Simulation summary

Formula & Case & Functional & Remark & Result \\
\hline
HI* + F* -> HF* + I* step on the W(110) slab & - & optB88-vdW//rev-vdW-DF2 & the same calculation in rev-vdW-DF2 missed its lab check & activation barrier from reactants adsorbed at infinite separation 0.09 eV \\
elementary step TiI₄* + H* → TiI₃* + HI* on N/Ti-terminated TiN(100) & - & optB88-vdW//rev-vdW-DF2 & the same calculation in rev-vdW-DF2 missed its lab check; an adsorbed state has a lower form, perhaps behind a barrier; a lower path, on which other bonds change too, may exist; DFT didn't follow the whole path & activation barrier from reactants adsorbed at infinite separation 0.42 eV \\
the reaction Me-amd* + H2O2* → HMe-amd* + OOH* on Cu(111) & HMe-amd: N,N'-dimethylacetamidine, Me-amd: N,N'-dimethylacetamidinate & optB88-vdW//rev-vdW-DF2 & the same calculation in rev-vdW-DF2 missed its lab check; a lower minimum lies just before the saddle; the top lies below the separated reactants or products & activation barrier from reactants adsorbed at infinite separation -0.08 eV \\
fluorine-assisted abstraction N₂H₄* + F* → NH₂NH* + HF* on Mo(110) precovered with 7.1 F per nm² & surface cell area 1.12 nm² & r2SCAN+rVV10//rev-vdW-DF2 & the same calculation in rev-vdW-DF2 missed its lab check on clean surfaces' barriers; the layer rearranges into a higher form than its reference, and a lower one may exist & activation barrier from reactants adsorbed at infinite separation 0.75 eV; change in transition-state energy from the clean surface, with both energies relative to the gas -0.09 eV \\
reaction RuCl4* + Si* → RuCl3* + SiCl* on Ru/Si-terminated CsCl-type RuSi(110) & - & RPBE//rev-vdW-DF2 & the barrier may be too low, as DFT didn't follow the whole path & activation barrier from reactants adsorbed at infinite separation 0.43 eV \\
the reaction Ru(PhEt)(chd)* + O* → Ru(cyclo[C(CHCH3)CHCHCHCHCH])(chd)* + OH* on Ru(0001) precovered with 5.0 O per nm² & 1.59 nm² cell, PhEt: ethylbenzene, chd: 1,3-cyclohexadiene & rev-vdW-DF2 & this method missed its lab check on clean surfaces' barriers & activation barrier from reactants adsorbed at infinite separation 1.48 eV \\
SiF* + H* -> HF* + Si* step on the Rh(211) slab & - & RPBE//rev-vdW-DF2 & - & activation barrier from reactants adsorbed at infinite separation 1.88 eV \\
HCl* + O* → OH* + Cl* step on the Al-terminated (100) facet of RuAl & - & optB88-vdW//rev-vdW-DF2 & the same calculation in rev-vdW-DF2 missed its lab check & activation barrier from reactants adsorbed at infinite separation 0.11 eV \\
elementary step CoHCl* + H* → CoCl* + H₂* on Al/Co-terminated CoAl(110) & - & rev-vdW-DF2 & this method missed its lab check; the program warned about an electronic state; only an estimate, as no saddle converged; the top lies below the separated reactants or products & activation barrier from reactants adsorbed at infinite separation 1.09 eV \\
surface reaction MoCl₅* + SiI₃* ⟶ MoCl₄* + SiClI₃* on the Si-terminated tetragonal MoSi₂(112) slab & - & r2SCAN+rVV10//rev-vdW-DF2 & the same calculation in rev-vdW-DF2 missed its lab check; close to its periodic image, so may depend on the cell's size; a much lower path may exist; only an estimate, as no saddle converged; further bonds break past the saddle & activation barrier from reactants adsorbed at infinite separation 1.30 eV \\
ε-TaN(10-11) surface reaction N₂H₄(ad) + F(ad) → NH₂NH(ad) + HF(ad) (N termination) & - & r2SCAN+rVV10//rev-vdW-DF2 & the same calculation in rev-vdW-DF2 missed its lab check; a reactant or product has no intact minimum & activation barrier from reactants adsorbed at infinite separation 1.96 eV \\
the reaction Ti(CH3CH(CH3)O)* + H* → Ti* + CH3CH(CH3)OH* on Al-terminated γ-TiAl(110) & - & RPBE//rev-vdW-DF2 & the saddle is only one stage's, and another may be higher; DFT didn't follow the whole path & activation barrier from reactants adsorbed at infinite separation 1.88 eV \\
reaction C₂H₅* + O* → CH₃CH* + OH* on the Ni(111) surface & - & optB88-vdW//rev-vdW-DF2 & the same calculation in rev-vdW-DF2 missed its lab check & activation barrier from reactants adsorbed at infinite separation 1.23 eV \\
reaction IrF₆* + Si* → IrF₅* + SiF* on the Ir(111) surface & - & rev-vdW-DF2 & this method missed its lab check & activation barrier from reactants adsorbed at infinite separation 0.39 eV \\
surface reaction HI(ads) + O(ads) → OH(ads) + I(ads) on Si-terminated IrSi(011) (b < a < c setting) & - & RPBE//rev-vdW-DF2 & - & activation barrier from reactants adsorbed at infinite separation 0.13 eV \\
*Al(CH₃)₂Cl₂ + *Ti(CH₃)Cl₂ → *Ti(CH₃)₂Cl₂ + *Al(CH₃)Cl₂ on Al-terminated Al₃Ti(110) & - & r2SCAN+rVV10//rev-vdW-DF2 & the same calculation in rev-vdW-DF2 missed its lab check; may include the slab's own magnetism; close to its periodic image, so may depend on the cell's size; only an estimate, as no saddle converged & activation barrier from reactants adsorbed at infinite separation 0.83 eV \\
reaction TiBr₄* + H* → TiBr₃* + HBr* on Si-terminated C54-TiSi₂(111) & - & RPBE//rev-vdW-DF2 & - & activation barrier from reactants adsorbed at infinite separation 1.03 eV \\
step in which adsorbed Al(CH₃)₂Cl₂ and adsorbed Rh(CO)₂ react to give adsorbed Rh(CH₃)(CO)₂ and adsorbed Al(CH₃)Cl₂ on Al/Rh-terminated RhAl(110) & - & r2SCAN+rVV10//rev-vdW-DF2 & the same calculation in rev-vdW-DF2 missed its lab check; the saddle is only one stage's, and another may be higher; DFT didn't follow the whole path; the saddle is mainly another motion than the bond's breaking & activation barrier from reactants adsorbed at infinite separation 0.77 eV \\
H₂O* + I* -> HI* + OH* step on the Si-terminated TaSi₂(10-12) slab & - & optB88-vdW//rev-vdW-DF2 & the same calculation in rev-vdW-DF2 missed its lab check; the surface itself rearranges & activation barrier from reactants adsorbed at infinite separation 0.85 eV \\
*MoO₂Br₂ + *SiI₃ → *MoO₂Br + *SiBrI₃ on Si-terminated Mo₃Si(110) & - & optB88-vdW//rev-vdW-DF2 & the same calculation in rev-vdW-DF2 missed its lab check; a much lower path may exist; only an estimate, as no saddle converged & activation barrier from reactants adsorbed at infinite separation 1.16 eV \\
H₂O* + O* → 2 OH* on the Si-terminated NbSi₂(10-12) surface & - & r2SCAN+rVV10//rev-vdW-DF2 & the same calculation in rev-vdW-DF2 missed its lab check; the surface itself rearranges & activation barrier from reactants adsorbed at infinite separation 0.17 eV \\
reaction H₂O* + Cl* → HCl* + OH* on the Co(0001) surface & - & r2SCAN+rVV10//rev-vdW-DF2 & the same calculation in rev-vdW-DF2 missed its lab check & activation barrier from reactants adsorbed at infinite separation 1.20 eV \\